Computed values

Compound & Space group & Theory & Density [g/cm3] & experimental value \\
\hline
Cs3U2O6(PO4) & C2/c & DFT-r2SCAN & 5.59 & - \\
Y$_4$La & R-3m & DFT-r2SCAN & 4.79 & - \\
AlInZn$_2$Sr & I4mm & DFT-r2SCAN & 5.31 & - \\
CuAgSO$_4$ & I-4 & DFT-r2SCAN & 4.76 & - \\
strontium nickel tungstate & C2/m & r2SCAN+U & 6.94 & Sr2NiWO6 (tetragonal double perovskite, I4/m): density 6.97 g/cm³ (powder, nanostructure, 292 K, X-ray density, nanocrystalline, 49 nm crystallites, XRD Rietveld refinement) \\
silver(I) phosphate & I-42m & DFT-r2SCAN & 6.07 & Ag3PO4 (P-43n): density 6.37 g/cm³ \\
MnAg$_2$AsSe$_4$ & I-4 & r2SCAN+rVV10 & 5.36 & - \\
Zn$_8$IrRh$_2$ & Immm & DFT-r2SCAN & 9.93 & - \\
GaBa$_2$TeSe$_5$ & Cmc2$_1$ & r2SCAN+rVV10 & 5.42 & - \\
Ga$_5$ZnY$_2$ & I4mm & DFT-r2SCAN & 6.48 & - \\
LaTaAsO & P4/nmm & DFT-r2SCAN & 8.76 & - \\
Mn2AuGe2 & Pmma & DFT-r2SCAN & 9.19 & - \\